First-principles data

CoSb₂O₃Br₂, S_O (site 2 of 2) in a sheet, 1 of 12 replaced
functional: r2SCAN+rVV10
remark: not the ground state; doubtful
E_vac − E_VBM: 5.9 eV

InAl4P2Sb3 (space group Cm)
functional: r²SCAN
heat of formation: -0.4 eV per atom